First-principles data

| formula | theory | d(C_ads–Al_surf), shortest [angstrom] | maximum C–C bond distance in the adsorbate [angstrom] |
|---|---|---|---|
| CH₃C(CH₂)CH₃ on Al-terminated ZrAl₃(110) with the ZrAl₃-type (D0₂₃) structure | rev-vdW-DF2 | 2.01 | 1.54 |